{"formula": "AgPuTeSe", "sg": "#12", "xc": "r2SCAN+rVV10", "nearest neighbours (Ag–Te) [Å]": 2.85, "nearest neighbours (Pu–Se) [Å]": 2.86}
{"formula": "AgCu(SO4)2", "sg": "#148", "xc": "r2SCAN+U", "nearest neighbours (S–O) [Å]": 1.46, "nearest neighbours (Cu–O) [Å]": 1.99, "nearest neighbours (Ag–O) [Å]": 2.73}
{"formula": "Tl2NdSmS4", "sg": "#10", "xc": "r2SCAN+rVV10", "nearest neighbours (Sm–S) [Å]": 2.81, "nearest neighbours (Nd–S) [Å]": 2.84, "nearest neighbours (Tl–S) [Å]": 3.21}
{"formula": "Ra3In2Bi4", "sg": "#12", "xc": "r2SCAN+rVV10", "nearest neighbours (In–Bi) [Å]": 2.97, "nearest neighbours (Ra–Bi) [Å]": 3.64}
{"formula": "Sb3O7", "sg": "#74", "xc": "r²SCAN", "nearest neighbours (Sb–O) [Å]": 1.91}
{"formula": "Y6NiSe5", "sg": "#12", "xc": "r²SCAN", "nearest neighbours (Y–Ni) [Å]": 2.67, "nearest neighbours (Y–Se) [Å]": 2.89}
{"formula": "Zr2AuZn2", "sg": "#12", "xc": "r²SCAN", "nearest neighbours (Zn–Zn) [Å]": 2.48, "nearest neighbours (Au–Zn) [Å]": 2.58, "nearest neighbours (Zr–Zn) [Å]": 2.80}
{"formula": "CuMoSbO6", "sg": "P42nm", "xc": "r2SCAN+U", "nearest neighbours (Mo–O) [Å]": 1.90, "nearest neighbours (Sb–O) [Å]": 1.94, "nearest neighbours (Cu–O) [Å]": 1.98}
{"formula": "Ni8RhS8", "sg": "#225", "xc": "r²SCAN", "nearest neighbours (Ni–S) [Å]": 2.13, "nearest neighbours (Rh–S) [Å]": 2.42}
{"formula": "BaLa2Te3", "sg": "#71", "xc": "r2SCAN+rVV10", "nearest neighbours (La–Te) [Å]": 3.25, "nearest neighbours (Ba–Te) [Å]": 3.32}
{"formula": "CdC12N2H10Br2", "sg": "#2", "xc": "r2SCAN+rVV10", "nearest neighbours (H–C) [Å]": 1.08, "nearest neighbours (N–C) [Å]": 1.34, "nearest neighbours (C–C) [Å]": 1.35, "nearest neighbours (N–Cd) [Å]": 2.37, "nearest neighbours (H–Br) [Å]": 2.69}
{"formula": "LiNbO3", "sg": "#38", "xc": "r²SCAN", "nearest neighbours (Nb–O) [Å]": 1.79, "nearest neighbours (Li–O) [Å]": 2.02}
{"formula": "Ra2YCo3O7", "sg": "P2/m", "xc": "r2SCAN+U", "nearest neighbours (Co–O) [Å]": 1.87, "nearest neighbours (Y–O) [Å]": 2.42, "nearest neighbours (Ra–O) [Å]": 2.80}
{"formula": "BaNb(BO3)2", "sg": "#148", "xc": "r²SCAN", "nearest neighbours (B–O) [Å]": 1.37, "nearest neighbours (Nb–O) [Å]": 2.04, "nearest neighbours (Ba–O) [Å]": 2.84}
{"formula": "Sr2Au3Ga4Al", "sg": "#115", "xc": "r²SCAN", "nearest neighbours (Au–Ga) [Å]": 2.58, "nearest neighbours (Ga–Al) [Å]": 2.65, "nearest neighbours (Sr–Ga) [Å]": 3.35}
{"formula": "BaGaIrO6", "sg": "#149", "xc": "r²SCAN", "nearest neighbours (Ir–O) [Å]": 1.90, "nearest neighbours (Ga–O) [Å]": 1.98, "nearest neighbours (Ba–O) [Å]": 2.69}
{"formula": "ordered Rb0.75Li0.25TlBr2", "sg": "#12", "xc": "r2SCAN+rVV10", "nearest neighbours (Li–Br) [Å]": 2.98, "nearest neighbours (Tl–Br) [Å]": 3.27, "nearest neighbours (Rb–Br) [Å]": 3.32}
{"formula": "ordered Rb0.2K0.8Br", "sg": "#139", "xc": "r2SCAN+rVV10", "nearest neighbours (K–Br) [Å]": 3.25, "nearest neighbours (Rb–Br) [Å]": 3.31}
{"formula": "Rb2Li2TiSe4", "sg": "#132", "xc": "r2SCAN+rVV10", "nearest neighbours (Ti–Se) [Å]": 2.38, "nearest neighbours (Li–Se) [Å]": 2.55, "nearest neighbours (Rb–Se) [Å]": 3.61}
{"formula": "Ba2TeSe2", "sg": "I4/mmm", "xc": "r2SCAN+rVV10", "nearest neighbours (Te–Se) [Å]": 2.84, "nearest neighbours (Ba–Se) [Å]": 3.26}
{"formula": "Mg6ZnBi", "sg": "Amm2", "xc": "r²SCAN", "nearest neighbours (Mg–Mg) [Å]": 3.04, "nearest neighbours (Mg–Zn) [Å]": 3.07, "nearest neighbours (Mg–Bi) [Å]": 3.14}
{"formula": "HfPt5Ge", "sg": "#123", "xc": "r²SCAN", "nearest neighbours (Pt–Ge) [Å]": 2.54, "nearest neighbours (Hf–Pt) [Å]": 2.82, "nearest neighbours (Pt–Pt) [Å]": 2.82}
{"formula": "Ba2Au3Al", "sg": "#25", "xc": "r²SCAN", "nearest neighbours (Au–Al) [Å]": 2.57, "nearest neighbours (Au–Au) [Å]": 2.87, "nearest neighbours (Ba–Au) [Å]": 3.38}
{"formula": "ScRh4Sn2", "sg": "#166", "xc": "r²SCAN", "nearest neighbours (Rh–Sn) [Å]": 2.62, "nearest neighbours (Sc–Rh) [Å]": 2.69}
{"formula": "FePd4Pt4", "sg": "#139", "xc": "r²SCAN", "nearest neighbours (Pt–Pt) [Å]": 2.70, "nearest neighbours (Fe–Pd) [Å]": 2.73, "nearest neighbours (Fe–Pt) [Å]": 2.73}
{"formula": "V6FeRu", "sg": "#65", "xc": "r²SCAN", "nearest neighbours (V–V) [Å]": 2.53, "nearest neighbours (V–Fe) [Å]": 2.54, "nearest neighbours (V–Ru) [Å]": 2.55}
{"formula": "C12H9Cl2NO4", "sg": "#2", "xc": "r2SCAN+rVV10", "nearest neighbours (H–O) [Å]": 0.99, "nearest neighbours (H–N) [Å]": 1.05, "nearest neighbours (C–H) [Å]": 1.08, "nearest neighbours (C–O) [Å]": 1.22, "nearest neighbours (C–N) [Å]": 1.34, "nearest neighbours (C–C) [Å]": 1.36}
{"formula": "C20H38N2O8", "sg": "#2", "xc": "r2SCAN+rVV10", "nearest neighbours (C–H) [Å]": 1.09, "nearest neighbours (C–O) [Å]": 1.24, "nearest neighbours (C–N) [Å]": 1.35}
{"formula": "Y2MgAl3", "sg": "P63/mmc", "xc": "r²SCAN", "nearest neighbours (Al–Al) [Å]": 2.73, "nearest neighbours (Mg–Al) [Å]": 2.85, "nearest neighbours (Y–Y) [Å]": 3.28}
{"formula": "Ba2Ca2Mg3", "sg": "#65", "xc": "r²SCAN", "nearest neighbours (Ca–Mg) [Å]": 3.44, "nearest neighbours (Ba–Mg) [Å]": 3.75}
{"formula": "HfNi4Al8", "sg": "I4/mmm", "xc": "r²SCAN", "nearest neighbours (Ni–Al) [Å]": 2.46, "nearest neighbours (Hf–Al) [Å]": 2.86}
{"formula": "Rb2NaCu2F7", "sg": "#139", "xc": "r²SCAN", "nearest neighbours (Cu–F) [Å]": 1.90, "nearest neighbours (Na–F) [Å]": 2.73, "nearest neighbours (Rb–F) [Å]": 2.85}